Calculated properties

formula & symmetry & method & hull distance [meV/atom] & crystal binding energy relative to isolated atoms [eV per atom] & calculated density [g cm⁻³] & ΔE_f with SOC [eV per atom] \\
\hline
Na₃CeU₂N₆ & C2/m & r2SCAN & 4 & 5.13 & 7.03 & -1.259 \\